HfZrO4 (space group I-4m2), at 7.5 GPa; DD-r2SCANH; theoretical bandgap: 6.74 eV
Ge3S5Te (space group P31m); HISS; theoretical bandgap: 1.00 eV